First-principles data

Compound	Space group	Case	Theory	Remark	Result
V4SiC2	Cmcm	-	DFT-r2SCAN	-	shear modulus 127 GPa; Young's modulus 324 GPa
rhombohedral AlSi7C7N	R3m	(10-14) surface	DFT-r2SCAN	may be polar	surface energy 3.03 J/m2
rhombohedral LuCl3 (lutetium(III) chloride)	R-3c	-	DFT-r2SCAN	-	density-of-states mass of the electrons 1.98 mₑ; density-of-states mass of the holes 2.55 mₑ; electrons' least distance to the next band, among the states near their edge 0.09 eV; electron mass in the lightest direction 0.87 mₑ; electron mass in the heaviest direction 1.05 mₑ; distance from the electrons' edge to the other spin's 0.00 eV
monoclinic Cu(BF4)F	P21/c	-	r2SCAN+U+rVV10	-	volume 11.8 Å³/atom
TiTa2SbTe6	Fmm2	temperature: 600, bands: hse06, doping: 21	Boltzmann transport at a constant relaxation time (r2SCAN's bands fitted to HSE06's, with spin-orbit coupling)	-	Seebeck coefficient with 10²¹ holes per cm³ at 600 K from the bands alone 124 μV/K; conductivity mass with 10²¹ holes per cm³ at 600 K 3.45 mₑ; complexity factor with 10²¹ holes per cm³ at 600 K 0.6; peak power factor with holes at 600 K for 10 fs 15.2 μW/(cm K²); peak power factor with holes at 600 K for 10 fs along the best axis 18.2 μW/(cm K²); ratio of the best axis's peak power factor with holes at 600 K to the worst axis's at that doping 1.5
rhombohedral sodium nickel silicide (Na6Ni3Si34)	R-3m	temperature: 300, mass of: Na, mass: 28.1	Boltzmann equation in the hybrid HSE06, with Na's mass set to 28.1	without scattering by electrons; metallic, and in good metals electrons carry most of the heat; the lattice part leaves out scattering by electrons, so may be too high	lattice thermal conductivity along b at 300 K by the Boltzmann equation in HSE06, with one element's mass changed 4.66 W/(m K); lattice thermal conductivity along c at 300 K by the Boltzmann equation in HSE06, with one element's mass changed 4.77 W/(m K)
triclinic LiCu4B9C12N9I5	P1	-	r2SCAN+rVV10	-	volume 14.0 Å³/atom
orthorhombic SnICl	Pmn21	-	rev-vdW-DF2	-	formation energy -0.83 eV/atom